Within DD-r²SCANH, Sr3Ga3Ge2TaO14 in P321 (+1% biaxial strain in the (0001) plane) is found to have a calculated bandgap energy of 6.91 eV. Within revPBE0, Ga2AlSb2P in Imm2 is found to have a calculated bandgap energy of 1.96 eV. Sr2Mg2SiSn in P21/m (on the lattice of Sr2Mg2SiGe) was studied in DFT-HSE06, where its calculated bandgap energy equals 0.00 eV. Within DFT-HSE06, Sc2S2Te in Immm (+3% biaxial strain in the (001) plane) is found to have a calculated bandgap energy of 1.85 eV. Within DD-r²SCANH, BeMnO2 in I-42d (on the lattice of BeMgO2) is found to have a calculated bandgap energy of 3.77 eV. InAl5P2As4 in P3m1 (-1.5% biaxial strain in the (0001) plane) was studied in DFT-r2SCAN, where its calculated bandgap energy equals 0.83 eV. Hf2ZrSiC4 in P3m1 (P3m1 order with 40% unlike pairs) was studied in evGW0@r²SCAN, where its calculated bandgap energy equals 1.53 eV. Hf4CN3 in C2/c (+3% shear strain between [010] and [100]) was studied in LAK, where its calculated bandgap energy equals 0.00 eV. Zn2Sn4Se5Te in P3m1 was studied in WC, where its calculated bandgap energy equals 0.00 eV. La2FeZnO6 in R-3 was studied in DFT-HSE06 (remark: doubtful: the run may have ended in a false, metastable or unconverged electronic or spin state), where its calculated bandgap energy equals 2.09 eV. Within DFT (LDA), PuRu in Pm-3m (+2.4% uniaxial strain along [110]) (remark: doubtful) is found to have a calculated bandgap energy of 0.00 eV. Ru3Ir in P3m1 was studied in DFT (LDA), where its calculated bandgap energy equals 0.00 eV. Within RS-DDH, C6H6BFO2 in P21/c (+2% biaxial strain in the (010) plane, other dimensions held) is found to have a calculated bandgap energy of 6.66 eV. Within TPSSh, BaSrAl4S8 in C222 (+2% biaxial strain in the (100) plane, other dimensions held) is found to have a calculated bandgap energy of 4.84 eV. Zr2HfS2Se4 in P3m1 (-0.75% biaxial strain in the (0001) plane) was studied in SCAN, where its calculated bandgap energy equals 0.53 eV. Within DFT-PBEsol, V3Al2C2N3 in R3m (-3% biaxial strain in the (10-10) plane) is found to have a calculated bandgap energy of 0.00 eV. Within DFT (LDA), TiMo5Al2 in P-4m2 is found to have a calculated bandgap energy of 0.00 eV. Within SCAN0, FrMnBi in P4/nmm is found to have a calculated bandgap energy of 1.61 eV. Within DFT-HSE06, Pb2AuO2I in R-3m is found to have a calculated bandgap energy of 2.60 eV. Within WC, an isolated sheet of ZrSnS2Se2 (+1% biaxial strain in its plane) is found to have a calculated bandgap energy of 0.00 eV. Within DFT-PBEsol, NdMg2La in Fm-3m (remark: not the ground state) is found to have a calculated bandgap energy of 0.00 eV. Within DFT-HSE06, PbNiBiF in P4/nmm (+1.5% uniaxial strain along [001], other dimensions held) is found to have a calculated bandgap energy of 0.00 eV. Within HLE17, BaVSSe2 in Amm2 (spins ferromagnetic) is found to have a calculated bandgap energy of 0.00 eV. Within rSCAN, TaIr in P4/nmm is found to have a calculated bandgap energy of 0.00 eV. Ag8Bi2Sb in C2/m was studied in vdW-DF-C09, where its calculated bandgap energy equals 0.00 eV. Within DFT-HSE06, AgCuSn in I4/mmm is found to have a calculated bandgap energy of 0.00 eV. rock-salt LaP was studied in MS-B86bl (remark: doubtful: so small a gap may close between the k-points), where its calculated bandgap energy equals 0.02 eV. Within RS-DDH, PbZnS2O8 in P-3 is found to have a calculated bandgap energy of 7.60 eV. Within DFT-PBEsol, RbZnAuTe2 in Cmme (-2.4% biaxial strain in the (010) plane) is found to have a calculated bandgap energy of 1.11 eV. Within DFT-HSE06, Pb5HgSe3Te3 in P3m1 is found to have a calculated bandgap energy of 0.89 eV. BaCa2NP in P4/mmm (at 1.5 GPa) was studied in HSE12s, where its calculated bandgap energy equals 0.49 eV. SrAuP in P-6m2 was studied in DFT-HSE06, where its calculated bandgap energy equals 0.00 eV.